{"compound": "bare a-InGaZnO4", "system": "surface Zn atom (bonded to 3 O, and to O of the adsorbate; 1.6 Å below the adsorbate-free surface's top heavy atom) beside intact adsorbed acetic acid, adsorbed at a surface density of 0.86 × 10¹⁴ per cm²", "method": "PBEsol ΔSCF on r2SCAN+rVV10 geometries", "remark": "its lab check passed, but had no case like this; one small patch, and a learned potential made the glass; at best metastable, as a reacted form is lower", "zinc 2p3/2 core-electron binding energy shift (ΔCEBE) from the same level in the substrate [eV]": 0.27}
{"compound": "CH3C(CH3)NC(CH3)(O)O(ads) on Cu(111)", "method": "rev-vdW-DF2", "remark": "this method missed its lab check", "E_form using CH4, NH3, H2O and H2 gases as references [eV]": 5.55}
{"compound": "an interstitial O2 molecule in amorphous Ga-Zn oxide (Ga:Zn = 1:5)", "system": "at a site beside a void where it rests at charge 0 as a triplet O2 molecule, with O bonded to Zn at 2.44 Å, and O bonded to Zn at 2.40 Å", "method": "DD-PBE0", "remark": "a learned potential made the glass; not checked against measurements, and a related check on crystals missed; one site in one model", "(0/2-) thermodynamic transition level below the conduction band edge [eV]": 1.45, "(0/1-) thermodynamic transition level below the conduction band edge [eV]": 1.52, "(1-/2-) thermodynamic transition level below the conduction band edge [eV]": 1.38}
{"compound": "InMe3 adsorbed on AlN(0001), with NH2 on three in four of the top Al atoms and NH3 on the rest", "system": "molecular adsorption, coverage 1.00 nm⁻²", "method": "r2SCAN+rVV10", "remark": "the slab has an unscreened polarization field", "slab deformation energy [eV]": 0.20, "distortion energy of the adsorbate, E_dist,ads [eV]": 0.20, "adsorbate-surface interaction energy E_int at the adsorbed geometry [eV]": -1.31, "change in nonlocal dispersion energy on adsorption [eV]": -0.39}
{"compound": "clean C54-TiSi2(001)", "system": "C atom (bonded to 3 H and Si; one of 3 alike) of intact adsorbed SiMe3(NMe2), adsorbed at a surface density of 0.64 × 10¹⁴ per cm²", "method": "PBEsol ΔSCF on r2SCAN+rVV10 geometries", "remark": "not checked against measurements; the thin slab distorts; the surface is metastable, as it has a lower form; a bond of the surface opens; the hole is probably overscreened in this small cell; a charge-transfer final state, so the main line may lie higher", "C 1s core-level shift vs. C bound to 3 H and Si in gas-phase DMATMS after adding the work function of the adsorbate-free surface [eV]": -0.36}
{"compound": "Ru_5 cluster adsorbed on W(110)", "system": "before reaction with the surface", "method": "PBEsol", "remark": "the same calculation in r2SCAN+rVV10 missed its lab check", "energy of the heaped or upright form less the flat-lying form [eV]": 2.46}
{"compound": "Lu-doped rocksalt AlN with 33.3% of the cation sites substituted", "system": "fully relaxed, single Al32Lu16N48 SQS", "method": "r2SCAN+rVV10", "volume per cation site [Å3]": 20.33}
{"compound": "amorphous Si3N4 with 4.3 NH2 and 4.3 NH per nm²", "system": "trimethylamine adsorbed, 1.16 nm² cell", "method": "ωB97M-V//r2SCAN+rVV10", "remark": "not checked against measurements; one patch of a glass that a learned potential made; the slab has a lower form", "molecular adsorption energy (negative if bound) [eV]": -0.60}
{"compound": "bare TiN(100)", "system": "reaction [C6H6N]* + WF6 → F* + [C6H6N]WF5 at a full inhibitor layer of aniline (bound by aniline → C6H6N* + ½ H2; 4.5 per nm²), 1.78 nm² cell, gas at 10 Pa", "method": "transition-state theory on rev-vdW-DF2//r2SCAN+rVV10", "remark": "not checked against measurements; from a constrained structure, not a true saddle; in the adsorbed product the ligand only bridges to the surface; other bonds change too; the top may be a constrained point on the way into the layer; with estimated vibrations", "log10 of the site-normalised net rate (s⁻¹) at 250 °C, parallel reactions not considered": -15.3, "log10 of the site-normalised net rate (s⁻¹) at 400 °C, parallel reactions not considered": -11.8, "log10 of the site-normalised net rate (s⁻¹) at 550 °C, parallel reactions not considered": -9.5}
{"compound": "diamond cubic silicon", "system": "Ir_i, charge 0, spin 1/2, about Cs symmetry, nucleus: Si with 4 Si at 2.33 to 2.53 Å and 1 Ir at 2.38 Å, 4.69 Å from the atom with the most spin", "method": "PBEsol on HSE06 geometries", "remark": "the isotropic part lacks core polarization", "²⁹Si Fermi contact term [MHz]": -10.0, "anisotropic ²⁹Si hyperfine constant b (A∥ = a + 2b) [MHz]": -10.9}
{"compound": "Rh2Si", "space_group": "Pnma, No. 62", "system": "Si_Rh, Rh 4c site with nearest-neighbor Si at 2.39 Å", "method": "LAK + defect scattering theory", "remark": "not checked against measurements", "direction-averaged residual resistivity per atomic percent in the dilute limit [μΩ cm per at.%]": 64.9}
{"compound": "aqueous conversion of [Zr(C6H5O7)(OH)(H2O)4] (square antiprismatic, singlet, ligand bound by 1 alcohol O and 2 carboxyl O, protonated at carboxyl O) to [Zr(C6H5O7)(OH)(H2O)3] (capped octahedral, singlet, ligand bound by 1 alcohol O and 2 carboxyl O, protonated at carboxyl O)", "system": "balanced by liquid water; ligand, in any protonation state: citrate", "method": "PBE0-D3(BJ)/SMD//B3LYP-D4 with no outer waters", "remark": "not checked against measurements", "ΔG° at 25 °C [kJ/mol]": -13.9}
{"compound": "gas-phase ligand exchange Ru(MeCp)2 + AlH3 → RuH(MeCp) + AlH2(MeCp)", "method": "ωB97M-V//ωB97X-D3(BJ)", "Eckart-barrier tunneling enhancement factor at the highest saddle point at 100 °C": 1, "Eckart-barrier tunneling enhancement factor at the highest saddle point at 200 °C": 1, "Eckart-barrier tunneling enhancement factor at the highest saddle point at 300 °C": 1, "Eckart-barrier tunneling enhancement factor at the highest saddle point at 400 °C": 1}
{"compound": "the gas-phase reaction Si(NMe2)3(SMe) → Si(NMe2)3 + SMe", "method": "CCSD(T)//PBE0-D3(BJ)", "remark": "not checked against measurements", "enthalpy of bond dissociation at 298 K [kJ/mol]": 377.7}
{"compound": "gaseous B(SiCl3)Cl2⁻", "system": "doublet, anion of: dichloro(trichlorosilyl)borane", "method": "ωB97X-D3(BJ)", "B–Si distance [Å]": 1.905, "centre-to-ligand B–Cl distance [Å]": 1.807, "θ(Cl–B–Cl) [deg]": 117, "Cl–B–Si interatomic angle [deg]": 121}
{"compound": "calcium–rhenium neutral-atom pair in isolation", "system": "most stable electronic state found, E = 0 for the dissociated atoms", "method": "scalar-relativistic LDA", "remark": "not checked against measurements", "interaction energy at a separation of 0.7 Å [eV]": 626.7, "interaction energy at a separation of 0.8 Å [eV]": 368.2, "interaction energy at a separation of 0.9 Å [eV]": 220.8}